## thermal ALD of TiAl on Al-terminated γ-TiAl(110) from Ti(N(CH3)2)3Cp, then Al(CH3)3, doses: 10 Pa for 2 s then 100 Pa for 10 s, with 5 s purges
a mean-field microkinetic model on r2SCAN+rVV10//rev-vdW-DF2 (worse than guessing on published processes) results
remark: this model missed its lab check; the model has no sink for the precursor's carbon, so any that stays limits growth; the slab's lower magnetic state isn't used; no growth of TiAl, with solid TiC favoured; that may be false, as this functional puts deposition too far uphill; not yet steady
net Al loading per cycle at T = 100 °C: 0.00 atoms/nm²
net Ti loading per cycle at T = 100 °C: 0.00 atoms/nm²
net Al loading per cycle at T = 200 °C: 0.058 atoms/nm²
net Ti loading per cycle at T = 200 °C: 0.00 atoms/nm²

## Rh(CH₂CHCH₂)₃/purge/Al(N(CH₃)₂)3/purge/H₂/purge sequence for thermal ALD of RhAl on Al/Rh-terminated RhAl(110), doses: 10 Pa for 2 s then 100 Pa for 10 s then 100 Pa for 10 s, with 5 s purges
a mean-field microkinetic model on optB88-vdW//rev-vdW-DF2 (worse than guessing on published processes) results
remark: this model missed its lab check; the model has no sink for the precursor's carbon, so any that stays limits growth; self-limited growth, with solid AlN favoured
net Al loading per cycle at T = 200 °C: 1.0 atoms/nm²
net Rh loading per cycle at T = 200 °C: 1.0 atoms/nm²

## Al₃Sc deposition on Al₃Sc(111) (mixed Al/Sc termination) by two-step ScBr₃–Al(CH₃CH(CH₂)CH₃)3 thermal ALD cycles, doses: 10 Pa for 2 s then 100 Pa for 10 s, with 5 s purges
a mean-field microkinetic model on r2SCAN+rVV10//rev-vdW-DF2 (worse than guessing on published processes) results
remark: this model missed its lab check; the cycles deposit an excess of the co-reactant's metal, with solid Al4C3 favoured; the co-reactant alone keeps depositing its own metal
net Al loading per cycle at T = 200 °C: 4.4 atoms/nm²
net Sc loading per cycle at T = 200 °C: 0.00 atoms/nm²

## thermally activated (plasma-free) ALD of Al₃Ti on Al₃Ti(110) with Al termination, exposures in the order Ti(C₆H₆)₂, Al(CH₃)₃, H₂, doses: 10 Pa for 2 s then 100 Pa for 10 s then 100 Pa for 10 s, with 5 s purges
a mean-field microkinetic model on r2SCAN+rVV10//rev-vdW-DF2 (worse than guessing on published processes) results
remark: this model missed its lab check; the model has no sink for the precursor's carbon, so any that stays limits growth; saturation is unsure, as dense layers rebuild the surface; no growth of Al3Ti, with solid TiC favoured; that may be false, as this functional puts deposition too far uphill; the lack of growth may be false, as a ligand can't leave in the model
net Al loading per cycle at T = 100 °C: 0.00 atoms/nm²
net Ti loading per cycle at T = 100 °C: 0.00 atoms/nm²
net Al loading per cycle at T = 200 °C: 0.00 atoms/nm²
net Ti loading per cycle at T = 200 °C: 0.00 atoms/nm²